Calculated properties

octafluorocyclobutane adsorbed on bare Cu2O(111) (adsorbed as the whole molecule, 0.81 per square nanometre) was studied in r²SCAN+rVV10 (remark: the surface is metastable, as it has a lower form), where its shortest nonbonded distance from adsorbate F to surface Cu equals 2.60 Å and its largest change in C-F bond length on adsorption equals 0.014 Å.

octafluorocyclobutane adsorbed on bare Cu(111) (adsorbed as the whole molecule, 1.14 per square nanometre) was studied in r²SCAN+rVV10, where its shortest nonbonded distance from adsorbate F to surface Cu equals 3.02 Å.